Calculated properties

r2SCAN+U shifted to the HSE06 gap run on LiAc2CoO6 (space group I4/mmm) finished: static refractive index n(0) = 2.59, electronic part of the relative permittivity (ε_el) = 6.68, RI at 589 nm = 3.38, energy at which direct absorption first reaches 1 per micrometre = 2.07 eV, calculated blueshift of the absorption onset from the bandgap = 0.32 eV, energy at which direct absorption first reaches 10 per micrometre = 2.23 eV
r2SCAN shifted to the HSE06 gap run on Mo2O4(P2O7) (space group Pnma, #62) finished: energy at which direct absorption first reaches 1 per micrometre = 4.43 eV, calculated blueshift of the absorption onset from the bandgap = 0.21 eV, energy at which direct absorption first reaches 10 per micrometre = 4.69 eV, direct-transition absorption coefficient α(589 nm) = 0.00 per μm, ideal solar cell efficiency for a 0.5 μm thick absorber with direct absorption only = 0.0 %